Computed values

We ran r2SCAN on the (21-32) surface of Hf5Al3N [P63/mcm] and found that its work function φ is 3.63 eV.
When the (100) surface of Dy2CO [I41/amd] is calculated with r2SCAN, the work function φ is 2.71 eV.
When the (116) surface of Ta2Ru [I4/mmm] is calculated with r2SCAN, the work function φ is 4.01 eV.
When the Bi3Se2S (0001) surface [P-3m1, no. 164] is calculated with r²SCAN+rVV10, the work function φ is 5.13 eV.